Calculated properties

According to scalar-relativistic LDA, the B–La pair (neutral atoms, isolated) (lowest-energy state found, classical scattering from the repulsive branch, as a function of c.m. collision energy) (remark: not checked against measurements) has a momentum-transfer cross section (at 100 eV) of 2.77 Å², a momentum-transfer cross section (at 300 eV) of 1.55 Å², a momentum-transfer cross section (at 1000 eV) of 0.721 Å² and a momentum-transfer cross section (at 3000 eV) of 0.308 Å². According to a collision-limit estimate on ωB97M-V//PBE0-D3(BJ), the gas-phase reaction TeMe(OtBu) → TeMe + OtBu (remark: not checked against measurements; spin-orbit coupling is treated only roughly) has a log10 of an upper bound on the high-pressure rate constant in s⁻¹ (200 °C) of -4.8, a log10 of an upper bound on the high-pressure rate constant in s⁻¹ (300 °C) of -0.7 and a log10 of an upper bound on the high-pressure rate constant in s⁻¹ (400 °C) of 2.2. At the PBEsol on r²SCAN+rVV10 geometries level, a (111) superlattice of perovskite SrTiO3 and CaHfO3 (2 and 2 cation planes in turn, stress-free, space group R3, pseudocubic axes a ≤ b ≤ c) (remark: this method missed its lab check) shows an optical permittivity along a of 5.07, an optical permittivity along b of 5.07 and an optical permittivity along c of 5.08. At the rev-vdW-DF2 with spin-orbit coupling level, 2L α-In2Se3 (AbBcA/BaCcB, tetrahedral sides outward) (0.5 GPa out-of-plane compression, bottom-to-top site notation, anions capitalized) (remark: not checked against measurements; a layer's own planes slip at some shifts, so it may keep its form only by symmetry) shows a valence band maximum relative to the vacuum above (at 0.38 of the way from Γ to K) of -5.160 eV, a share of the valence band maximum on layer 1 from the bottom of 51 %, a share of the valence band maximum on layer 2 from the bottom of 49 %, a conduction band minimum relative to the vacuum above (at Γ) of -4.743 eV, a share of the conduction band minimum on layer 1 from the bottom of 48 % and a share of the conduction band minimum on layer 2 from the bottom of 52 %. At the HSE06 ΔSCF on r²SCAN+rVV10 geometries level, an O atom (in C2H3O2; bonded to C, and to Mg of the surface; accepting an H bond from O; one of 2 alike) of reacted acetic acid (split into C2H3O2 (on Mg) and H (on O)) on bare MgO(100) (coverage 0.71 per nm²) (remark: other products may be lower) shows a core-level O 1s binding energy (from the vacuum level of the adsorbate-free surface, calibrated to one measured line) of 535.97 eV and a core-level O 1s binding-energy shift (relative to the substrate's own line) of 2.27 eV. At the scalar-relativistic CCSD(T) level, the Rb–Ag pair (neutral atoms, isolated) (lowest state identified, atoms colliding head-on, vs. initial relative kinetic energy) (remark: not checked against measurements) shows a distance of closest approach (at 1 eV) of 2.136 Å, a distance of closest approach (at 3 eV) of 1.969 Å, a distance of closest approach (at 10 eV) of 1.706 Å, a distance of closest approach (at 30 eV) of 1.442 Å, a distance of closest approach (at 100 eV) of 1.153 Å and a distance of closest approach (at 300 eV) of 0.916 Å. According to DFT (r2SCAN), P_Si-P_Si in β-Si3N4 (charge -2, atom: P with 4 N at 1.53 to 1.71 Å, part of the defect) has a Bader charge of P (ground state) of 3.43 e. According to ωB97M-V//ωB97X-D3(BJ), the gas-phase dissociation SnMe3(dmae)⁻ → SnMe3⁻ + dmae (dmae: 2-dimethylaminoethoxo) (remark: not checked against measurements; the ion is at best metastable; a dipole-bound anion wouldn't show in this basis) has a dissociation energy at 0 K of 1.61 eV.